First-principles data

1. interface of YInO3 with Ba0.5Pb0.5SnO3, pseudomorphic on Ba0.5Pb0.5SnO3(001): a dielectric-dependent hybrid with spin–orbit coupling (remark: this method failed a lab check: barrier for electrons) band offset CBM(Ba0.5Pb0.5SnO3) − CBM(YInO3) -1.683 eV
2. interface of Al0.625Ga0.375As0.5Sb0.5 with In0.25Al0.375Ga0.375As, pseudomorphic on InP(001): HSE06 with spin–orbit coupling band offset CBM(In0.25Al0.375Ga0.375As) − CBM(Al0.625Ga0.375As0.5Sb0.5) -0.605 eV, band offset VBM(Al0.625Ga0.375As0.5Sb0.5) − VBM(In0.25Al0.375Ga0.375As) 0.233 eV, theoretical Eg(Al0.625Ga0.375As0.5Sb0.5) 1.558 eV, theoretical Eg(In0.25Al0.375Ga0.375As) 1.185 eV
3. interface of Zn0.3125Cd0.5Mg0.1875Se with Zn0.125Mg0.875S0.125Se0.875, pseudomorphic on InP(001): HSE06 with spin–orbit coupling band offset CBM(Zn0.125Mg0.875S0.125Se0.875) − CBM(Zn0.3125Cd0.5Mg0.1875Se) 0.732 eV, band offset VBM(Zn0.3125Cd0.5Mg0.1875Se) − VBM(Zn0.125Mg0.875S0.125Se0.875) 0.651 eV, theoretical Eg(Zn0.3125Cd0.5Mg0.1875Se) 1.951 eV, theoretical Eg(Zn0.125Mg0.875S0.125Se0.875) 3.334 eV
4. MgSe/In0.6875Ga0.3125P on InP(110): HSE06 with spin–orbit coupling (remark: this method failed a lab check: barrier for electrons) band offset CBM(In0.6875Ga0.3125P) − CBM(MgSe) -0.822 eV
5. interface of β-(Al0.25Ga0.75)2O3 with β-(Al0.625Ga0.375)2O3, pseudomorphic on β-(Al0.625Ga0.375)2O3(−201): a dielectric-dependent hybrid with spin–orbit coupling band offset CBM(β-(Al0.625Ga0.375)2O3) − CBM(β-(Al0.25Ga0.75)2O3) 0.748 eV, theoretical Eg(β-(Al0.25Ga0.75)2O3) 5.701 eV, theoretical Eg(β-(Al0.625Ga0.375)2O3) 6.704 eV
6. interface of AlGaAs (Al fraction 0.125) with InGaP (In fraction 0.5), pseudomorphic on GaAs(001): HSE06 with spin–orbit coupling band offset CBM(In0.5Ga0.5P) − CBM(Al0.125Ga0.875As) 0.103 eV, band offset VBM(Al0.125Ga0.875As) − VBM(In0.5Ga0.5P) 0.398 eV, theoretical Eg(Al0.125Ga0.875As) 1.439 eV, theoretical Eg(In0.5Ga0.5P) 1.940 eV
7. interface of In0.5Ga0.5As0.875P0.125 with In0.875Al0.125As0.1875P0.8125, pseudomorphic on InP(001): HSE06 with spin–orbit coupling band offset CBM(In0.875Al0.125As0.1875P0.8125) − CBM(In0.5Ga0.5As0.875P0.125) 0.304 eV, band offset VBM(In0.5Ga0.5As0.875P0.125) − VBM(In0.875Al0.125As0.1875P0.8125) 0.356 eV, theoretical Eg(In0.5Ga0.5As0.875P0.125) 0.747 eV, theoretical Eg(In0.875Al0.125As0.1875P0.8125) 1.407 eV
8. interface of SiSn (Sn fraction 0.125) with Si, pseudomorphic on Si(001): HSE06 with spin–orbit coupling band offset CBM(Si) − CBM(Si0.875Sn0.125) 0.033 eV, band offset VBM(Si0.875Sn0.125) − VBM(Si) 0.490 eV, theoretical Eg(Si0.875Sn0.125) 0.600 eV, theoretical Eg(Si) 1.123 eV
9. In0.1875Al0.8125As0.125Sb0.875/AlSb on InAs(001): HSE06 with spin–orbit coupling band offset CBM(AlSb) − CBM(In0.1875Al0.8125As0.125Sb0.875) -0.011 eV, band offset VBM(In0.1875Al0.8125As0.125Sb0.875) − VBM(AlSb) 0.058 eV, theoretical Eg(In0.1875Al0.8125As0.125Sb0.875) 1.372 eV, theoretical Eg(AlSb) 1.419 eV
10. interface of InGaAs (In fraction 0.4375) with AlAsSb (Sb fraction 0.5), pseudomorphic on InP(110): HSE06 with spin–orbit coupling band offset CBM(AlAs0.5Sb0.5) − CBM(In0.4375Ga0.5625As) 0.871 eV, band offset VBM(In0.4375Ga0.5625As) − VBM(AlAs0.5Sb0.5) 0.048 eV, theoretical Eg(In0.4375Ga0.5625As) 0.601 eV, theoretical Eg(AlAs0.5Sb0.5) 1.520 eV
11. interface of AlP with AlAsP (P fraction 0.0625), pseudomorphic on GaAs(001): HSE06 with spin–orbit coupling band offset CBM(AlAs0.9375P0.0625) − CBM(AlP) 0.424 eV, band offset VBM(AlP) − VBM(AlAs0.9375P0.0625) -0.324 eV, theoretical Eg(AlP) 1.886 eV, theoretical Eg(AlAs0.9375P0.0625) 1.987 eV
12. GaSb/In0.125Ga0.875As0.125Sb0.875 on GaSb(001): HSE06 with spin–orbit coupling band offset CBM(In0.125Ga0.875As0.125Sb0.875) − CBM(GaSb) -0.209 eV, band offset VBM(GaSb) − VBM(In0.125Ga0.875As0.125Sb0.875) 0.024 eV, theoretical Eg(GaSb) 0.589 eV, theoretical Eg(In0.125Ga0.875As0.125Sb0.875) 0.404 eV